Computed values

ScNbO4 in Cmmm, +1.5% uniaxial strain along [100], other dimensions held | PBE | mean distance to the nearest neighbour 2.021 Å | shortest distance from Nb to its first shell of neighbours 1.986 Å | longest distance from Nb to its first shell of neighbours 2.029 Å
MnCoF4 in Cmm2, +1.6% uniaxial strain along [010], other dimensions held | PBE | mean distance to the nearest neighbour 2.070 Å | shortest distance from Mn to its first shell of neighbours 2.120 Å | longest distance from Mn to its first shell of neighbours 2.155 Å
WMoS3Se in Cm, +4.5% shear strain between [001] and [010] | r²SCAN+D3(BJ) | mean distance to the nearest neighbour 2.407 Å | shortest distance from Mo to its first shell of neighbours 2.383 Å | longest distance from Mo to its first shell of neighbours 2.528 Å
SnWO₅ in #107, constrained to the TiWO₅ lattice | PBEsol | mean distance to the nearest neighbour 1.823 Å | mean distance from the Sn site to its 5 nearest neighbours 1.924 Å
B1 aluminum nitride, +3.6% shear deformation between [001] and [110] | PBEsol | mean distance to the nearest neighbour 2.023 Å | shortest distance from N to its first shell of neighbours 2.023 Å | longest distance from N to its first shell of neighbours 2.023 Å
TaNbC2 in P-6, on the lattice of TaNbN2 | r2SCAN | mean distance to the nearest neighbour 2.123 Å | mean distance from the C site to its 5 nearest neighbours 2.146 Å
HfNbN₂ in #156, constrained to the TiNbN₂ lattice | LDA | mean distance to the nearest neighbour 1.951 Å | mean distance from the Hf site to its 4 nearest neighbours 1.996 Å
Co in Fm-3m | PBEsol | mean distance to the nearest neighbour 2.451 Å | lattice constant a 3.466 Å | mean distance from the Co site to its 12 nearest neighbours 2.451 Å; vs experimental value: a = 3.561 Å (cubic)
tin monosulfide (SnS), sheet | PBE | mean distance to the nearest neighbour 2.610 Å | height between the outermost atoms 1.461 Å | lattice constant a 3.746 Å | mean distance from the Sn site to its 3 nearest neighbours 2.610 Å
CoAs2 in P21/c, +1.5% shear strain between [010] and [001] | PBEsol | mean distance to the nearest neighbour 2.309 Å | shortest distance from As to its first shell of neighbours 2.281 Å | longest distance from As to its first shell of neighbours 2.488 Å
ordered W₀.₇₅Mo₀.₂₅S₂ in #187, +2.25% shear deformation between [11̄00] and [0001] | PBE+D3(BJ) | mean distance to the nearest neighbour 2.404 Å | shortest distance from W to its first shell of neighbours 2.406 Å | longest distance from W to its first shell of neighbours 2.409 Å
WIn₂B₂ in #44, +3.38% shear deformation between [100] and [010] | PBEsol | mean distance to the nearest neighbour 2.103 Å | shortest distance from B to its first shell of neighbours 1.718 Å | longest distance from B to its first shell of neighbours 1.718 Å
GaAlNAs in #26, constrained to the GaAlNP lattice | PBEsol | mean distance to the nearest neighbour 2.028 Å | mean distance from the As site to its 4 nearest neighbours 2.369 Å
Y3CdAlS7 in P63, +1.5% biaxial strain in the (0001) plane, other dimensions held | PBEsol | mean distance to the nearest neighbour 2.498 Å | shortest distance from Al to its first shell of neighbours 2.261 Å | longest distance from Al to its first shell of neighbours 2.262 Å
SnBi₂Te₄, sheet | PBEsol | mean distance to the nearest neighbour 3.073 Å | height between the outermost atoms 11.16 Å | lattice constant a 4.362 Å | mean distance from the Sn site to its 6 nearest neighbours 3.120 Å
rocksalt silicon carbide in #225, ε = +3.6% along [111], all other strain components zero | PBE | mean distance to the nearest neighbour 2.053 Å | shortest distance from Si to its first shell of neighbours 2.053 Å | longest distance from Si to its first shell of neighbours 2.053 Å
Na₂SrSnO₄ in #187, ε = +1.6% along [0001], all other strain components zero | PBE | mean distance to the nearest neighbour 2.198 Å | shortest distance from Sn to its first shell of neighbours 1.961 Å | longest distance from Sn to its first shell of neighbours 1.961 Å
ordered Ga₀.₇₅Al₀.₂₅N in #156, +1% biaxial (101̄0) strain at constant perpendicular cell length | PBEsol | mean distance to the nearest neighbour 1.936 Å | shortest distance from Al to its first shell of neighbours 1.911 Å | longest distance from Al to its first shell of neighbours 1.928 Å
Zr₂W₃N₅ in #166, constrained to the Zr₂V₃N₅ lattice | PBE | mean distance to the nearest neighbour 2.131 Å | mean distance from the W site to its 6 nearest neighbours 2.127 Å
TaReSe₄ in #187, constrained to the TiReSe₄ lattice | PBE+D3(BJ) | mean distance to the nearest neighbour 2.553 Å | mean distance from the Ta site to its 6 nearest neighbours 2.586 Å
HfZrTi₂O₈ in #8, +1.12% shear deformation between [010] and [100] | r2SCAN | mean distance to the nearest neighbour 1.912 Å | shortest distance from Hf to its first shell of neighbours 1.939 Å | longest distance from Hf to its first shell of neighbours 2.242 Å
BaCuP in #194, ε = +1% along [0001], all other strain components zero | LDA | mean distance to the nearest neighbour 2.675 Å | shortest distance from Ba to its first shell of neighbours 3.304 Å | longest distance from Ba to its first shell of neighbours 3.304 Å
palladium monosilicide (PdSi) in #198, constrained to the CoSi lattice | PBEsol | mean distance to the nearest neighbour 2.343 Å | mean distance from the Pd site to its 13 nearest neighbours 2.523 Å
In2Te3, sheet, on the lattice of Sb2Te3 | PBE | mean distance to the nearest neighbour 2.817 Å | height between the outermost atoms 5.627 Å | mean distance from the In site to its first shell of neighbours 3.073 Å
ordered Ga₀.₂₅Al₀.₇₅N in #6, ε = -3% along [100], all other strain components zero | PBE | mean distance to the nearest neighbour 1.890 Å | shortest distance from Al to its first shell of neighbours 1.874 Å | longest distance from Al to its first shell of neighbours 1.900 Å
GeSi₈C in #44, +2.25% shear deformation between [010] and [100] | PBE | mean distance to the nearest neighbour 2.265 Å | shortest distance from C to its first shell of neighbours 2.102 Å | longest distance from C to its first shell of neighbours 2.105 Å
Ti2SiN in R-3m, +2.25% biaxial strain in the (11-20) plane, other dimensions held | r2SCAN | mean distance to the nearest neighbour 2.263 Å | shortest distance from Si to its first shell of neighbours 2.764 Å | longest distance from Si to its first shell of neighbours 3.035 Å
Ta₄RuS₈ in #164, +3% biaxial (0001) strain at constant perpendicular cell length | PBE+D3(BJ) | mean distance to the nearest neighbour 2.474 Å | shortest distance from Ru to its first shell of neighbours 2.399 Å | longest distance from Ru to its first shell of neighbours 2.399 Å
ordered Zr₀.₂₅Hf₀.₇₅O₂ in #65, constrained to the ZrTi₃O₈ lattice | PBEsol | mean distance to the nearest neighbour 1.983 Å | mean distance from the Hf site to its 6 nearest neighbours 1.991 Å
BaSrZr2O6 in P4/mmm, +3.6% biaxial strain in the (001) plane, other dimensions held | PBEsol | mean distance to the nearest neighbour 2.294 Å | shortest distance from Zr to its first shell of neighbours 2.080 Å | longest distance from Zr to its first shell of neighbours 2.156 Å
Cs₄BaBr₆ in #167, ε = +3.6% along [112̄0], all other strain components zero | PBE | mean distance to the nearest neighbour 3.410 Å | shortest distance from Cs to its first shell of neighbours 3.653 Å | longest distance from Cs to its first shell of neighbours 4.242 Å
ZrSnSe₄, sheet | PBE | mean distance to the nearest neighbour 2.710 Å | height between the outermost atoms 3.197 Å | lattice constant a 3.791 Å | lattice constant b 6.756 Å | mean distance from the Se site to its 3 nearest neighbours 2.733 Å